r²SCAN gives MgNiSi (Pnma) a formation enthalpy of -0.43 eV/atom.

r2SCAN+rVV10 predicts that Y2MgSe4 (Fd-3m) has a formation enthalpy of -1.98 eV/atom.

r²SCAN predicts that triclinic Ge3 Hg3 O17 Si5 (P1) has a formation enthalpy of -2.17 eV/atom.

r²SCAN gives orthorhombic Cl1 F1 H1 Rb1 (Ima2) a formation enthalpy of -1.94 eV/atom.

GGA-PBEsol gives cubic Al16 Au7 Li6 (Fm-3m) a formation enthalpy of -0.34 eV/atom.

r2SCAN+D4 gives monoclinic Cd1 S4 Sb2 (C2/m) a formation enthalpy of -0.43 eV/atom.

In experiments on Li2 O4 W1 (trigonal, R-3), the formation enthalpy is -1604 kJ/mol. r²SCAN gives triclinic Li2 O4 W1 (P-1) a formation enthalpy of -2.38 eV/atom.

r²SCAN gives rhombohedral As2 Th1 Y1 (R-3m) a formation enthalpy of -1.71 eV/atom.